Crystal & System & Theory & Remark & Result \\
\hline
WSe2 monolayer & recoil ejection of Se from the surface, topmost Se, bonded to 3 W atoms of the slab, initial velocity along the outward normal, 1.51 nm² supercell, T = 0 K & DFT-r2SCAN & on a coarse k-mesh that may miss the band edges & calculated band gap of the slab (before the kick) 2.45 eV \\
wurtzite-type ZnO with magnesium substituted on 33.3% of the cation sites & (0001) film, +1% biaxial strain, Zn32Mg16O48 SQS cell, homogeneous polarization switching via the h-BN-like structure & DFT-PBEsol & not checked against measurements & switching barrier 148.7 meV per formula unit; energy of the reversed state relative to the start, with the dopants left in place -0.1 meV per formula unit \\
bare Ru(0001) & surface Ru atom (bonded to H and 9 Ru; level with the adsorbate-free surface's top heavy atom; one of 2 alike) beside the adsorbed product of the step Et* → CH2=CH2* + H* (earlier: Et is adsorbed alone), coverage 0.99 per nm² & PBEsol ΔSCF on r2SCAN+rVV10 geometries & the product may have lower forms & core-level Ru 3d5/2 binding energy (from the Fermi level, calibrated to one measured line) 279.67 eV; core-level Ru 3d5/2 binding-energy shift (relative to the substrate's own line) -0.32 eV \\
W(110) without adsorbates & one impact of a neutral 25 eV H atom, normal incidence, aimed 0.1 Å from the topmost W atom, impact parameters 0.10 Å to top-layer W and 1.48 Å to W lying 2.1 Å below the top, slab temperature 0 K & r2SCAN molecular dynamics & not checked against measurements; one trajectory, not a mean; leaves out the loss to the electrons, which may be larger & number of the slab's bonds left broken 0.00 \\
a-InGaZnO4 & O atom (bonded to 3 In; 3.17 Å from the defect) at an O vacancy (charge 0; the missing O was bonded to 2 In and 1 Ga; nearest metals Ga at 1.7 Å, In at 1.9 Å, In at 2.7 Å, In at 3.5 Å and In at 3.6 Å) & LAK on r2SCAN geometries & such values missed their lab check; a learned potential made the glass & quadrupole coupling C_Q of ¹⁷O 5.05 MHz \\
Al(C2H5) on Al-terminated RuAl(100) & - & rev-vdW-DF2 & - & net Bader charge on the adsorbate -0.56 e; work function change on adsorption (one adsorbate per 1.07 nm²) 0.29 eV; highest harmonic wavenumber of the adsorbate 2983 cm-1 \\
Mg-Ti co-doped h-BN-like AlN (25% Mg, 25% Ti of cation sites), constrained to be planar & zero stress, one Al24Mg12Ti12N48 special quasirandom structure (SQS) & r2SCAN+rVV10 & - & mean Bader charge of Al 2.52 e; mean Bader charge of Mg 1.71 e; mean Bader charge of Ti 2.05 e; mean Bader charge of N -2.20 e \\
the gas-phase reaction Hf(NEt2)4 + H2S → Hf(NEt2)3(SH) + HNEt2 & - & transition-state theory on ωB97M(2)//PBE0-D3(BJ) & not checked against measurements; the barrier from the reactants' complex may be much higher & log10 of the rate per molecule in s⁻¹ under 100 Pa of the co-reactant (200 °C) 0.4; log10 of the rate per molecule in s⁻¹ under 100 Pa of the co-reactant (300 °C) 0.6; log10 of the rate per molecule in s⁻¹ under 100 Pa of the co-reactant (400 °C) 0.7 \\
gas-phase dissociative electron attachment e⁻ + V(OMe)2 → V(OMe) + OCH3⁻ & - & r2SCAN-D4//ωB97X-D3(BJ) & not checked against measurements & thermochemical threshold energy at 0 K 3.24 eV \\
wurtzite Zn0.67Mg0.33O with Be on 16.7% of the cation sites & stress-free, one quasi-random Zn24Mg16Be8O48 cell, single domain & r2SCAN+rVV10 & not checked against measurements & elastic constant C11 225 GPa; elastic constant C12 123 GPa; elastic constant C13 111 GPa; elastic constant C33 211 GPa; elastic constant C44 52 GPa \\
the gas-phase reaction SiF3(NHMe) → SiHF3 + HN=CH2 & - & transition-state theory on r2SCAN-D4//PBE0-D3(BJ) & not checked against measurements & log10 of the high-pressure rate constant in s⁻¹ (200 °C) -23.7; log10 of the high-pressure rate constant in s⁻¹ (300 °C) -17.3; log10 of the high-pressure rate constant in s⁻¹ (400 °C) -12.9 \\
Hf(NMe2)4 adsorbed on 4H-SiC(0001), with one OH on each top Si atom & coverage 1.02 per nm², intact & rev-vdW-DF2//r2SCAN+rVV10 & not checked against measurements; an idealized termination; at best metastable, as a reacted form is lower in r2SCAN+rVV10 & adsorption energy (negative if bound) -0.69 eV \\
Co(0001) with adsorbed CH3N(CH3)CH(O)CHN(CH3)CH3 & - & RPBE//rev-vdW-DF2 & the same calculation in rev-vdW-DF2 missed its lab check & formation energy (against CH4(g), NH3(g), H2O(g) and H2(g)) 9.30 eV \\
hydroxylated m-HfO2(-111) (2.3 terminal OH nm⁻², 2.3 bridging OH nm⁻²) & reaction O-H* + GaEt3 → O-GaEt2* + C2H6 (first ligand exchange), surface cell area 1.31 nm² & HSE06-D3(BJ)//r2SCAN+rVV10 & not checked against measurements; other bonds change too & reaction energy (from the separated reactants to the separated products) -2.52 eV; reaction energy (from the separated reactants to the adsorbed products, before desorption) -1.84 eV \\
Σ3 (110) twist grain boundary in fcc Rh & - & DFT-r2SCAN & - & radius of the largest interstitial hole, to the nearest nucleus 2.05 Å \\
isolated Os⁰–Au⁰ atom pair & lowest electronic state found, head-on collision, vs. center-of-mass energy & scalar-relativistic LDA & not checked against measurements & distance of closest approach (at 300 eV) 1.013 Å; distance of closest approach (at 1000 eV) 0.779 Å; distance of closest approach (at 3000 eV) 0.589 Å \\